{"formula": "Cu self-diffusion along the Σ3 (111)[1-10] symmetric tilt grain boundary in fcc Cu", "xc": "DFT (r2SCAN)", "remark": "this method missed its lab check", "activation energy including any defect formation (along [1-10]) [eV]": 1.94, "activation energy including any defect formation (along [11-2]) [eV]": 1.94, "activation energy in the easiest direction minus the bulk's [eV]": -0.02}